Within optB88-vdW//r2SCAN+rVV10, the reaction O-H* + Mo(NMe2)4 → O-Mo(NMe2)3* + HNMe2 (Mo(NMe2)4 = tetrakis(dimethylamido)molybdenum) at a full inhibitor layer of (dimethylamino)trimethylsilane (bound by SiMe3(NMe2) + H* → SiC3H9* + C2H7N; 2.8 per nm²) on amorphous SiO2 with 4.1 OH per 100 Å² of surface (in-plane cell area 1.45 nm²) (remark: not checked against measurements; from a constrained structure, not a true saddle; one patch of a glass that a learned potential made; the slab has a lower form) is found to have an apparent barrier (transition state vs. separated reactants) of 1.81 eV and an activation barrier from the adsorbed state of 2.58 eV.